Computed values

| crystal | space group | system | theory | remark | EA [eV] |
|---|---|---|---|---|---|
| SnI2O6F2 | P21 | sheet, 1 layer | HSE06+D3 | - | 3.2 |
| BaMgY2O5(100) surface | Immm | 7.5 Å thick | TPSS | - | 1.3 |
| Sc2S2Se(100) surface | Immm | 3.7 Å thick | rev-vdW-DF2 | - | 4.4 |
| Cd4HgSeTe4 | Cm | (010) surface, 9.1 Å film | DFT-PBEsol | - | 4.1 |
| TlCdSbBr6 | P312 | (11-20) surface, 7.1 Å film | DFT-PBEsol | - | 3.8 |
| In3BAs2Sb2(010) surface | Cm | 6.3 Å thick | HISS+SOC | - | 4.5 |
| scandium thiophosphate | - | Sn replacing Sc (SnSc) in a sheet, substitution level 1/6 | HSEsol | doubtful | 5.4 |
| indium sulphide(100) surface | P21/m | 12.4 Å thick | HISS | - | 5.7 |
| YClBr2 | C2/m | sheet, 1-layer-thick film | rVV10 | - | 3.6 |
| Cs3Te2Se2(110) surface | P-1 | 8.8 Å thick | DFT (r2SCAN) | - | 2.2 |
| HfSSe | Cm | sheet, 1-layer-thick film | rVV10 | - | 5.1 |
| SrZrPdTe3(010) surface | P21/m | 4.1 Å thick | BEEF-vdW | - | 4.2 |